DFT results

ordered Sc0.25Al0.75N [#160] | r2SCAN | lowest zone-centre optic mode frequency (negative when imaginary) 97.55 cm⁻¹ | average ε∞ 4.918 | long-wavelength index of refraction (isotropic average) 2.218 | signed birefringence (nε − nω) -0.054
CaScCu2Pb2 [P-3m1], +1.5% biaxial strain in the (0001) plane | HISS | lowest zone-centre optic mode frequency (negative when imaginary) 57.91 cm⁻¹
Ge2N2O [Cmc21], +3% uniaxial strain along [010] | r2SCAN | lowest zone-centre optic mode frequency (negative when imaginary) 143.5 cm⁻¹ | average ε∞ 3.832 | long-wavelength index of refraction (isotropic average) 1.957; vs experiment: Ge2N2O (phase not stated): refractive index 1.8 (film, GeO2 layer nitrided by long ammonia anneal)
RhY2Ge [#38] | r2SCAN | lowest zone-centre optic mode frequency (negative when imaginary) 81.44 cm⁻¹
LaBa2SbO6 [#12] | r2SCAN | lowest zone-centre optic mode frequency (negative when imaginary) 40.09 cm⁻¹ | average ε∞ 4.013 | long-wavelength index of refraction (isotropic average) 2.003
Mo3HfCN3 [P4mm] | MACE-MPA-0 (machine-learned potential) | lowest zone-centre optic mode frequency (negative when imaginary) -40.43 cm⁻¹
ordered AlP0.75As0.25 [#38] | GFN1-xTB (tight binding) | lowest zone-centre optic mode frequency (negative when imaginary) 68.58 cm⁻¹
ordered Hg0.75Zn0.25Te [#6], uniaxial strain ∥ [100]: -3.6% | GAM | lowest zone-centre optic mode frequency (negative when imaginary) 14.65 cm⁻¹
double perovskite Ba2YSbO6 [Fm-3m] | r2SCAN+D3(BJ) | lowest zone-centre optic mode frequency (negative when imaginary) 20.75 cm⁻¹ | average ε∞ 3.954 | long-wavelength index of refraction (isotropic average) 1.988 | signed birefringence (nε − nω) 0.000
PtCs2Cl2Br2 [#25], -3% biaxial (001) strain at constant perpendicular cell length | r2SCAN | lowest zone-centre optic mode frequency (negative when imaginary) 53.94 cm⁻¹ | average ε∞ 2.774 | long-wavelength index of refraction (isotropic average) 1.666
MoPt2-type Pt2W, uniaxial strain ∥ [100]: -2.25% | HSE06 | lowest zone-centre optic mode frequency (negative when imaginary) 113.5 cm⁻¹
Al4InAsSb4 [#160], uniaxial strain ∥ [11-20]: -0.75% | PBEsol | lowest zone-centre optic mode frequency (negative when imaginary) 29.25 cm⁻¹